DFT-r2SCAN run on YCuSnS3 (Cmcm) finished: bulk modulus of elasticity = 59.3 GPa
DFT-r2SCAN run on Ti3PtO (I4/mcm) finished: bulk modulus of elasticity = 194 GPa
DFT-r2SCAN run on BaScF5 (Immm) finished: bulk modulus of elasticity = 58.7 GPa
DFT-r2SCAN run on melilite-type Sm2Be2GeO7 finished: bulk modulus of elasticity = 163 GPa